## orthorhombic ordered K$_{0.25}$Na$_{0.75}$I in #65
PBEsol results
θ$_D$ from elastic constants: 151.3 K

## MnCu3 in Pm-3m
LDA+SOC results
remark: not the ground state
magnetic moment: 0.94 μB per atom

## trigonal ordered In$_{0.25}$Ga$_{0.75}$As$_{0.25}$Sb$_{0.75}$ in #156, at the lattice parameters of InGa$_3$PSb$_3$
LDA results
N(E) within ~0.2 eV of E$_F$: 0.069 states/eV per atom

## tetragonal Ag$_8$Ge in #139, at the lattice parameters of Pd$_8$Ge
r2SCAN results
elastic stiffness constant C$_{33}$: 256.6 GPa
elastic stiffness constant C$_{44}$: 79.61 GPa
Poisson's ratio (Voigt–Reuss–Hill average): 0.398
longitudinal wave speed c$_L$ in a polycrystal: 4.979 km s⁻¹
transverse elastic wave velocity in the polycrystal: 2.051 km s⁻¹
θ$_D$ from elastic constants: 281.4 K

## SbGaSeTe2 in R3m, at 2 GPa
r²SCAN+D3(BJ) results
volumetric strain: -5.434 %

## monoclinic Ag$_2$MgMnO$_4$ in #10
PBEsol results
G$_{Hill}$: 48.99 GPa
Young's modulus (Voigt–Reuss–Hill average): 132.1 GPa
maximum spin magnetic moment on a single atom: 2.531 μB
Poisson's ratio (Voigt–Reuss–Hill average): 0.348
longitudinal wave speed c$_L$ in a polycrystal: 5.735 km s⁻¹
transverse elastic wave velocity in the polycrystal: 2.766 km s⁻¹

## cubic CaLa$_2$O$_4$ in #227
PBEsol+D3 results
computed lowest direct band-gap energy E$_{dir}$: 3.876 eV

## orthorhombic HgS$_2$Sn in #38
LDA results
N(E) within ~0.2 eV of E$_F$: 0.402 states/eV per atom
⟨v$_F$⟩: 6.806 10⁵ m/s